Simulation summary

At the DFT-PBEsol level, TiPtSSe3 (P3m1) (remark: doubtful: it includes the strain energy of another functional's geometry) shows an E_form of -0.8 eV/atom.